Computed values

* a-Al$_2$O$_3$, reaction Al-O + NH3 → Al-NH2 + H-O of one molecule with one Al-O bond, for one 1.88 Å Al–O bond chosen for its low-energy transition state, attacked Al coordinated by 5 O, leaving O by 3 Al, Al–O–Al angles 94° and 131° to that bond: transition-state theory on r²SCAN+rVV10 (remark: not checked against measurements; a learned potential made the glass; other bonds change too; may be several orders of magnitude too high; the search is unsure in glasses with a metal; the attacked bond doesn't fully break; no tunnelling or back reaction) log10 of the rate per bond in s⁻¹ (in equilibrium with the gas at 1 bar, 25 °C) -5.2
* H-terminated Si(100)-(2×1), one H per surface dimer atom, reaction AcOH → OAc* + H* (by O-H scission, opening one of the surface's Si-Si bonds; AcOH = acetic acid), lateral cell area: 1.18 nm²: rev-vdW-DF2//r²SCAN+rVV10 (remark: r2SCAN+rVV10 missed its lab check on barriers) activation barrier (from the adsorbed state) 1.40 eV, transition-state energy (relative to the separated reactants) 1.08 eV
* Co(iPr-dad)2 adsorbed on Si-terminated CoSi2(111), iPr-dad: 1,4-diisopropyl-1,4-diazabutadiene: optB88-vdW//rev-vdW-DF2 (remark: the same calculation in rev-vdW-DF2 missed its lab check on binding energies) harmonic free energy of adsorption at 10 Pa (200 °C) -0.04 eV, harmonic free energy of adsorption at 10 Pa (300 °C) 0.29 eV, harmonic free energy of adsorption at 10 Pa (400 °C) 0.62 eV
* amorphous HfO$_2$ surface bearing 6.7 OH groups per nm², (cyclopentadienyl)tris(dimethylamido)hafnium adsorbed on a full inhibitor layer of butylamine (bound by BuNH2 + OH* → C4H10N* + H2O; 4.2 per nm²), lateral cell area: 1.19 nm²: ωB97M-V//r²SCAN+rVV10 (remark: not checked against measurements; one patch of a glass that a learned potential made) molecular adsorption energy (negative if bound) -1.00 eV
* O vacancy binding two H atoms in amorphous In-Ga-O (In:Ga = 3:1), avg. over sites: HISS (remark: a learned potential made the glass; not checked against measurements; only 4 of 8 sites gave a value; a larger cell would probably lower r2SCAN's barrier at most sites) lowest single-hop barrier (charge 0, from two H on metals to H2) 1.49 eV
* amorphous indium gallium zinc oxide with an atomic ratio of In:Ga:Zn = 2:2:1, O atom (bonded to 1 In, 1 Ga and 1 Zn at 1.89 to 2.12 Å) (the higher in coupling of 2 such), pristine, quenched model 6: r²SCAN with semicore states (remark: such values missed their lab check; a learned potential made the glass) quadrupole coupling C_Q of ¹⁷O 6.03 MHz
* AlN(0001), with NH2 on three in four of the top Al atoms and NH3 on the rest, tetrakis(dimethylamido)hafnium adsorbed, 1.00 nm² cell: r²SCAN+rVV10 (remark: the polar slab has an unscreened field) change in the cell's dipole moment on adsorption (positive if its positive end points outward) -0.08 e Å, zero-point correction to the adsorption energy 0.05 eV, harmonic entropy of adsorption (250 °C, 1 bar) -230 J/(mol K)
* polar orthorhombic (Pca21) ZrO2 with N on 3.12% of the anion sites and H on 3.12% of the anion sites, 0 GPa, relaxed Zr$_{32}$O$_{60}$N$_2$H$_2$ supercell, single domain, 1-axis on the long axis, 3-axis on the polarization vector as defined from cubic fluorite: DFT-PBEsol (remark: not checked against measurements) elastic constant C44 77 GPa, elastic constant C55 82 GPa, elastic constant C66 114 GPa
* (320)-oriented tantalum surface in Im-3m, #229, vicinal to (110), no surface reconstruction: LDA on rescaled PBEsol geometries (remark: not checked against measurements) surface energy 2.8 J/m² [experiment: Ta (Im-3m): mean surface energy = 2.5 J/m² (at the melting point)]
* reaction Ru(PhEt)(chd)* → Ru(PhEt)* + chd* on Ru(10-15), PhEt: ethylbenzene, chd: 1,3-cyclohexadiene: rev-vdW-DF2 (remark: this method puts whole depositions too far uphill; a bond is so stretched that an adsorbate may be little more than its pieces) reaction energy (each species adsorbed separately) -0.82 eV
* gaseous CrO2Cl(NH2), name: amidochlorodioxochromium: ωB97M-V//ωB97X-D3(BJ) (remark: not checked against measurements; the double hybrid and the other functionals disagree) vertical ionization energy 10.79 eV, adiabatic ionization energy 10.33 eV
* polar Pca2₁ phase of ZrO$_2$ with 6.25 cat.% Y and 6.25 cat.% Ta, (001) layer under equibiaxial strain of 0%, one Zr$_{28}$Y$_2$Ta$_2$O$_{64}$ special quasi-random cell, domain-wall-free switching with interchange of spacer and polar sublayers: r²SCAN+rVV10 volume per cation site (at the transition state) 34.09 Å³, computed band gap (at the transition state) 4.4 eV
* F–Cr pair (neutral atoms, isolated), lowest-energy state found, separate α and β spatial orbitals: scalar-relativistic r²SCAN net number of unpaired spins (1.5 Å apart) 5
* beta-Si3N4 in P63/m, Ge on Si's site next to P on Si's site, charge -1, atom: Ge with 4 N at 1.82 to 1.86 Å, part of the defect: r²SCAN ΔSCF (remark: such values missed their lab check) core-level Ge 2p binding-energy shift (relative to Ge on Si's site at charge 0) -0.44 eV, initial-state part of the Ge 2p shift (relative to Ge on Si's site at charge 0) -0.38 eV, final-state (screening) part of the Ge 2p shift (relative to Ge on Si's site at charge 0) -0.06 eV
* O vacancy in low-density a-InGaZnO$_4$ (density 5.24 g/cm³), 168-atom cell, configuration 3: DFT-r2SCAN (remark: a learned potential made the glass; not checked against measurements; corrected for the glass's own relaxation) long-range migration barrier from the deepest site (charge +2) 1.60 eV
* aqueous conversion of [Zn(C3H4N2)(H2O)5]²⁺ (octahedral, singlet, ligand bound by 1 ring N, protonated at ring N) to [Zn(C3H4N2)(H2O)4]²⁺ (trigonal bipyramidal, singlet, ligand bound by 1 ring N, protonated at ring N), balanced by liquid water; ligand, in any protonation state: imidazole: LC-ωPBE-D3(BJ)/SMD//B3LYP-D4 with no outer waters (remark: not checked against measurements) standard Gibbs energy change at 25 °C -5.6 kJ/mol